DFT results

According to r2SCAN with spin–orbit coupling, holes in MgBi2F12 (P-1) (remark: The holes are so heavy that they may hop rather than move in bands, which the calculation assumes) has a Seebeck coefficient S at T = 600 K and doping concentration 1e+18 cm⁻³ of 861 μV K⁻¹, a Seebeck coefficient S at T = 600 K and doping concentration 1e+19 cm⁻³ of 663 μV K⁻¹, a Seebeck coefficient S at T = 600 K and doping concentration 1e+20 cm⁻³ of 464 μV K⁻¹ and a Seebeck coefficient S at T = 600 K and doping concentration 1e+21 cm⁻³ of 269 μV K⁻¹.

At the r2SCAN with spin–orbit coupling level, Au3SnP7 (P21/m) (remark: The undoped crystal's own electrons and holes change the coefficient by 10 μV/K or more up to 10¹⁹ per cm³ at 300 K, up to 10²⁰ at 600 K and up to 10²⁰ at 900 K, and the second set's often at heavier doping and lower temperature too. Those values, of which some even have their sign reversed, hang on the gap, and on giving electrons and holes the same relaxation time. r2SCAN usually makes a gap too narrow. HSE06 gives these bands a gap of 0.47 eV) shows a S_undoped(300 K) with DOS scattering of -153 μV K⁻¹, a S_undoped(600 K) with DOS scattering of -119 μV K⁻¹ and a S_undoped(900 K) with DOS scattering of -85 μV K⁻¹.

At the r2SCAN with spin–orbit coupling level, holes in MgBeSn2P4 (I-4) shows a (PF/τ)_max (300 K, abs(S) ≥ 100 μV/K) of 14 ×10¹⁰ W/(m K² s).

According to r2SCAN, Sn2TiO6 (P42/mnm) (at 600 K) has a third-order anharmonic force in classically sampled thermal configurations as a percent of the harmonic force of 20, a percentage share of four-phonon interactions in the scattering of heat-conducting phonons of 8 and a percentage contribution of tunneling to thermal conductivity of 9.